RPBE//r2SCAN+rVV10 gives the etch step (*Ge)GeCl3 + *Ge-Cl → *Ge + *Ge + GeCl4(g) (GeCl4 leaving, with a neighbour's Cl; once the site has reacted with 2 Cl2) on Si0.5Ge0.5(100)-(2×1), with one Cl on each dimer atom (at a site where one Ge atom starts bonded to Cl at 2.17, Cl at 2.17, Cl at 2.18, Ge at 2.57 Å, 1.22 nm² cell) (remark: r2SCAN+rVV10 missed its lab check on desorption; includes the strain of a crowded layer; one random arrangement of the alloy) a reaction energy (to the separated products) of -2.66 eV and a desorption energy of the gaseous product of -0.16 eV. PBEsol + Landauer transport gives Si at the Σ7(321)[-111] symmetric tilt GB in fcc Cu (substituting for Cu, 4.18 solute atoms per nm²) (remark: the same calculation in r2SCAN missed its lab check on pure metals' clean boundaries; may not be converged) a specific resistance added to the clean boundary's of 0.173 fΩ m², a specific resistance of 0.329 fΩ m², a mean electron reflection probability of 27.3 % and a Landauer conductance per area of 0.8313 ×10¹⁵ S/m².